Crystal	Case	Theory	Remark	Result
O-site N dopant in amorphous InGaZnO (In/Ga/Zn = 10/1/1)	Fermi energy set to the CBM, with respect to ½N2 and ½O2	DFT-HSE06	a learned potential made the glass; not checked against measurements, and a related check on crystals missed	standard deviation of the formation energy over sites, charge state +1 0.42 eV; standard deviation of the formation energy over sites, charge state -1 0.31 eV
H interstitial in low-density amorphous InGaZnO4 (4.75 g/cm³)	EF = E_CBM, μ = ½E(H2)	DFT-HSE06	a learned potential made the glass; not checked against measurements; some of its traps are shallow in r2SCAN, and may ionise in a larger cell	standard deviation of the formation energy over sites, charge state -1 0.35 eV
Cl dopant at the O site of amorphous In-Zn-O with cation ratio In:Zn = 2:1	Fermi energy set to the CBM, with respect to ½Cl2 and ½O2	DD-PBE0	a learned potential made the glass; not checked against measurements; the sites that gave a value needn't be typical; some sites trap no further electrons; some of its traps are shallow in r2SCAN, and may ionise in a larger cell	standard deviation of the formation energy over sites, charge state -1 0.75 eV
O vacancy holding two H in amorphous In-Ga-Zn oxide (In:Ga:Zn = 3:1:1)	Fermi energy set to the CBM, with respect to ½O2 and ½H2	HSE06 (relaxed in HSE06)	a learned potential made the glass; not checked against measurements	standard deviation of the formation energy over sites, charge state +2 0.64 eV; standard deviation of the formation energy over sites, charge state 0 0.60 eV
O-site N dopant in amorphous InGaZnO (In/Ga/Zn = 2/1/2)	Fermi energy set to the CBM, with respect to ½N2 and ½O2	HISS	a learned potential made the glass; not checked against measurements, and a related check on crystals missed; a single hole may be bound too weakly	standard deviation of the formation energy over sites, charge state 0 0.17 eV
interstitial F in amorphous In-Ga-Zn oxide (In:Ga:Zn = 2:1:1)	Fermi level at the conduction band minimum, against ½F2	DFT-r2SCAN	a learned potential made the glass; not checked against measurements	standard deviation of the formation energy over sites, charge state -1 0.17 eV
N on O's site in amorphous In-Ga-Zn oxide (In:Ga:Zn = 5:1:3)	Fermi level at the conduction band minimum, against ½N2 and ½O2	DFT-HSE06	a learned potential made the glass; not checked against measurements, and a related check on crystals missed	standard deviation of the formation energy over sites, charge state +1 0.37 eV; standard deviation of the formation energy over sites, charge state -1 0.41 eV
N on O's site in amorphous Ga2O3	Fermi level at the conduction band minimum, against ½N2 and ½O2	DFT-r2SCAN	a learned potential made the glass; not checked against measurements, and a related check on crystals missed; a single hole may be bound too weakly	standard deviation of the formation energy over sites, charge state 0 0.20 eV
O-site F dopant in amorphous InGaZnO (In/Ga/Zn = 3/2/1)	Fermi energy set to the CBM, with respect to ½F2 and ½O2	DFT-r2SCAN	a learned potential made the glass; not checked against measurements	standard deviation of the formation energy over sites, charge state +1 0.28 eV
O vacancy holding two H in amorphous In-Ga-Zn oxide (In:Ga:Zn = 4:2:3)	Fermi energy set to the CBM, with respect to ½O2 and ½H2	HSE06 (relaxed in HSE06)	a learned potential made the glass; not checked against measurements	standard deviation of the formation energy over sites, charge state +2 0.36 eV; standard deviation of the formation energy over sites, charge state 0 0.43 eV
a-In-Ga-Zn-O (In:Ga:Zn = 1:1:2) containing an H_i defect	EF = E_CBM, μ = ½E(H2)	DFT-HSE06	a learned potential made the glass; not checked against measurements; some of its traps are shallow in r2SCAN, and may ionise in a larger cell	standard deviation of the formation energy over sites, charge state -1 0.39 eV
N on O's site in amorphous In-Ga oxide (In:Ga = 1:1)	Fermi level at the conduction band minimum, against ½N2 and ½O2	DD-PBE0	a learned potential made the glass; not checked against measurements, and a related check on crystals missed	standard deviation of the formation energy over sites, charge state +1 0.60 eV; standard deviation of the formation energy over sites, charge state -1 0.34 eV
N dopant at the O site of amorphous In-Ga-O with cation ratio In:Ga = 2:1	Fermi energy set to the CBM, with respect to ½N2 and ½O2	HISS	a learned potential made the glass; not checked against measurements, and a related check on crystals missed	standard deviation of the formation energy over sites, charge state +1 0.58 eV; standard deviation of the formation energy over sites, charge state -1 0.28 eV
a-In-Ga-Zn-O (In:Ga:Zn = 2:3:1) containing an H_i defect	EF = E_CBM, μ = ½E(H2)	DD-PBE0	a learned potential made the glass; not checked against measurements	standard deviation of the formation energy over sites, charge state +1 0.23 eV; standard deviation of E_form across sites for q = -1 (only the hydride included at q = -1) 0.36 eV
an O vacancy holding two H in amorphous In-Ga-Zn oxide (In:Ga:Zn = 1:3:2)	Fermi level at the conduction band minimum, against ½O2 and ½H2	DFT-HSE06	a learned potential made the glass; not checked against measurements	standard deviation of the formation energy over sites, charge state +2 0.50 eV; standard deviation of the formation energy over sites, charge state 0 0.29 eV
a-In-Ga-Zn-O (In:Ga:Zn = 2:1:3) containing an H_i defect	EF = E_CBM, μ = ½E(H2)	DD-PBE0	a learned potential made the glass; not checked against measurements; some of its traps are shallow in r2SCAN, and may ionise in a larger cell	standard deviation of the formation energy over sites, charge state -1 0.42 eV